Formula; Space group; Case; Functional; Remark; Square-wire resistivity at 295 K (5 nm wide) [μΩ cm]; Square-wire resistivity at 295 K (10 nm wide) [μΩ cm]; Square-wire resistivity at 295 K (20 nm wide) [μΩ cm]
AlScAg2; Fm-3m, No. 225; (111) single crystal, transport along [10-1], fully diffuse surface scattering (p = 0); r2SCAN + a Boltzmann size-effect model; "not checked against measurements; its bulk resistivity comes from a calculation that missed its lab check"; 50.6; 33.3; 24.8
Au2Be; I4/mmm; (101) top surface, current along [010], single crystal with fully diffuse surfaces; r2SCAN + a Boltzmann size-effect model; "not checked against measurements; its bulk resistivity comes from a calculation that missed its lab check"; 24.1; 16.3; 12.1